Simulation summary

- ordered ZnS0.5Se0.5 (space group P-4m2), (110)-plane biaxial strain: +1.5%, cell clamped out of plane: DFT (PBE) static dielectric constant κ 11
- PbSiC2 (space group P3m1): DFT (PBE) (remark: doubtful) static dielectric constant κ 16
- BaZnNF (space group P4/nmm): DFT (PBE) static dielectric constant κ 35
- ordered Hf0.75Ti0.25O2 (space group P-43m): DFT (PBEsol) static dielectric constant κ 31
- cubic Rb2S: DFT (PBEsol) static dielectric constant κ 6
- ordered Mg0.75Zn0.25O (space group P-43m): DFT (PBE) static dielectric constant κ 7
- TiSi2O6 (space group C2), -0.5% biaxial strain in the (100) plane: DFT (PBEsol) static dielectric constant κ 6
- Ag3SBr (space group R3): DFT (PBEsol) (remark: doubtful) static dielectric constant κ 14